Calculated properties

HSE06 on r2SCAN geometries predicts that an O atom (bonded to 1 In and 2 Ga; 2.89 Å from the defect) at an O vacancy (charge 0; the missing O was bonded to 1 Ga and 3 Zn; nearest metals Zn at 1.7 Å, Zn at 1.8 Å, Ga at 1.8 Å, Zn at 2.6 Å and In at 3.4 Å) in InGaZnO4 (amorphous) (remark: such values missed their lab check; a learned potential made the glass) has a quadrupole coupling C_Q of ¹⁷O of 5.95 MHz.